Computed values

monoclinic HfO2 [P21/c], Ba on Hf's site next to a vacancy of O, charge -3, spin 1/2, on the O site with 3 Hf at a mean 2.08 Å, about C1 symmetry, nucleus: O with 3 Hf at 2.06 to 2.11 Å, 3.69 Å from the atom with the most spin; HSE06; ¹⁷O A-tensor eigenvalue of smallest magnitude: -20.0 MHz; ¹⁷O HFC principal value A_ii (second largest in magnitude): -20.5 MHz; ¹⁷O A-tensor eigenvalue of largest magnitude: -32.9 MHz; A_iso^core(¹⁷O): 2.85 MHz
aqueous HO2⁻ etch step that breaks the Ta-O bond of the Ta2O5 model cluster TaO(OH)2-OTaO(OH)2 but not the etchant's O-O bond, with 3 extra explicit water molecules and 1 M etchant, route where the new group first attaches to the metal; LC-ωPBE-D3(BJ)/SMD//B3LYP-D4 (remark: this method missed its lab check; the metal has fewer neighbors than in many solids, so may react far more easily than its film; the metal may hold too few waters; ωB97M-V's barriers on metals are below measured ones; forms with a further bridge, which can be much lower, were left out); ΔG‡ at 25 °C (maximum rise in G from the reactants or any prior minimum): 68.1 kJ mol⁻¹; common logarithm of the transition-state theory (TST) rate per bond per second in 1 molar etchant at 25 °C: 0.9
a-InZnO (In:Zn = 1:2), Zn atom (bonded to 5 O; 3.94 Å from the defect) at an O vacancy holding two H (charge 0; as two H on metals; the missing O was bonded to 1 In and 3 Zn; nearest metals Zn at 1.9 Å, Zn at 2.0 Å, In at 2.1 Å, Zn at 2.7 Å and Zn at 2.9 Å); HSE06 on r²SCAN geometries (remark: such values missed their lab check; a learned potential made the glass; the sign means little, as η is near 1); ⁶⁷Zn quadrupolar coupling constant C_Q: 8.0 MHz
a shorted capacitor of polar (Pca21) Hf0.5Zr0.5O2 (001) between N-ended TiN(111) electrodes, 8 cation planes thick, ordered alloy, rock-salt TiN strained to fit the film, abrupt single-domain model, polarization counted from cubic fluorite, with 1/2 O added and 1/2 H added for each outermost cation at its top interface, polarized away from the top interface; TASK on r²SCAN+rVV10 geometries (remark: not checked against measurements; an electrode reconstructed; an electrode reconstructed in the reference capacitor); n-type Schottky barrier shift at the top interface with respect to the stoichiometric case: 0.59 eV
amorphous mixed oxide of indium, gallium and zinc in the atomic proportions 1:4:1, O atom (bonded to 1 Ga and 2 Zn; 2.40 Å from the defect) at an O vacancy (charge 0; the missing O was bonded to 1 In, 1 Ga and 1 Zn; nearest metals In at 2.3 Å, Zn at 2.3 Å, Ga at 2.6 Å, Ga at 2.6 Å and Zn at 3.2 Å); LAK on r²SCAN geometries (remark: such values missed their lab check; a learned potential made the glass; it may ionize in a larger cell; includes a lasting rearrangement of the glass); ¹⁷O QCC (C_Q): 4.46 MHz
a-InGaO (In:Ga = 2:1), Ga atom (bonded to 4 O; 2.84 Å from the defect) at an O vacancy holding two H (charge +2; as one H on metal and a hydroxyl; the missing O was bonded to 1 In and 2 Ga; nearest metals Ga at 1.8 Å, Ga at 2.0 Å, In at 2.6 Å, In at 3.3 Å and In at 3.3 Å); r2SCAN (remark: not checked against measurements; a learned potential made the glass; includes a lasting rearrangement of the glass; without the cell's charged background, about 0.2 eV higher per unit of positive charge; with the core hole its sign may differ); ΔE_B(Ga 1s, initial state) with respect to the pristine-film Ga average: 0.46 eV; initial-state Ga 1s core-level binding energy shift relative to the same atom in the defect-free structure: 0.01 eV
magnesium-doped InSb (F-43m) with a dopant concentration of 2.3×10²⁰ atoms/cm³ (1.56% of the indium replaced), ordered neutral dopants, r2SCAN+rVV10 lattice parameters of the pristine host, spin-orbit coupling neglected; r2SCAN (remark: not checked against measurements); distance of the Fermi level below the top of the valence band when as many holes are added to the undoped host's rigid bands: 0.128 eV; DOS(E_F) of the pristine host under equivalent rigid-band hole doping: 2.7e+21 per eV per cm³
GaAs [F-43m], Sn on Ga's site at the As core of the Frank partial of vacancy type, Burgers vector 1/3⟨111⟩, line along ⟨110⟩, fault plane (111), lowest core structure found, one defect per 16.0 Å of line; r2SCAN; d_min(Sn–X) in bulk, X = any neighboring atom, charge state +1: 2.60 Å; Löwdin atomic charge on Sn in the bulk (q = +1): 0.50 e
selenium-doped SiGe (F-43m) with a dopant concentration of 7.3×10²⁰ atoms/cm³ (3.12% of the germanium replaced), ordered alloy phase, periodic dopants in the neutral charge state, undoped r2SCAN lattice vectors, spin-orbit effects omitted; HSE06 on r²SCAN geometries (remark: not checked against measurements); theoretical forbidden energy gap of the dopant-free host: 1.091 eV
alpha-Al2O3 [R-3c], Te on O's site, net spin 0 μB at charge 0 and 1 μB at charge -1; DD-r²SCAN + one-dimensional multiphonon theory with HSE06 coupling (remark: one charge is never the lowest (negative U); one vibration describes it poorly; from an extrapolated curve; such values missed their lab check badly, and real capture can be far faster); electron trapping cross-section at room temperature, direct multiphonon mechanism, trap charge 0 before capture: 2.3e-20 cm²
WSi2 [I4/mmm], W on Si's site paired with one Si vacancy; RPBE (remark: the same calculation in r2SCAN missed its lab check on diffusion in compounds; a lower path may exist; uses lower magnetic states in which it wasn't relaxed); migration energy E_m (∥ c): 3.11 eV
a-SiC:H with 42 at.% H (modeled as Si40C44H60), reaction Si-CH3 + CH3OH → Si-OCH3 + CH4 of one molecule with one Si-CH3 bond, at one 1.89 Å Si–C bond chosen for a low-energy product, with the attacked Si bonded to 4 C and the leaving C bonded to 3 H and 1 Si at 104°, 109° and 122° to the bond; rev-vdW-DF2 on r²SCAN+rVV10 geometries (remark: the same calculation in r2SCAN+rVV10 missed its lab check on reaction energies; the glass is a bond-switching model); net reaction energy (zero at infinitely separated molecule and glass, byproduct evolved as free gas, exothermic negative): -1.39 eV
ordered Hf0.5Zr0.5O2 [Pc], W atom occupying a Hf lattice site neighboring a F atom occupying an O lattice site, polar orthorhombic phase, Hf and Zr in alternate (001) planes, charge +1, spin 1, on the O site with 2 Hf and 1 Zr at a mean 2.11 Å, about C1 symmetry, nucleus: Zr with 7 O at 2.03 to 2.29 Å, 3.38 Å from the atom with the most spin; PBEsol on HSE06 geometries (remark: hardly checked against measurements for such a metal; the isotropic part lacks core polarization); ⁹¹Zr dipolar hyperfine term T (A∥ = a_iso + 2T): -0.37 MHz
an extra Ir atom in amorphous Ta3N5, charge +3, Fermi level at mid-gap, mean over cells' lowest sites; HSE06 on r²SCAN geometries (remark: not checked against measurements; a learned potential made the glass); solution energy relative to a free Ir atom: -7.07 eV
hydroxylated β-Ga2O3(010), with 5.8 terminal OH and 5.8 bridging OH per nm², N atom (in C9H17N2Zr; bonded to 2 C and Zr) of the adsorbed product of the step O-H* + ZrCp(NMe2)3 → O-Zr(C5H5)(NMe2)2* + HNMe2, coverage 0.73 per nm²; PBEsol ΔSCF on r²SCAN+rVV10 geometries (remark: its lab check passed, but had no case like this; the product may have lower forms); N 1s binding energy (referenced to the vacuum level of the adsorbate-free surface, calibrated to one measured line): 402.63 eV
clean rutile GeO2 (110) surface, ordered monolayer of the thiol C18H38S (R-SH → RS* + H*, R = octadecyl, H* on a surface anion), packing density 2.8 molecules/nm², 1 per supercell; BEEF-vdW on rev-vdW-DF2 geometries (remark: not checked against measurements; sensitive to the slab's thickness); reaction energy per molecule relative to the uncoated surface and gas-phase molecules (negative = favorable): -2.16 eV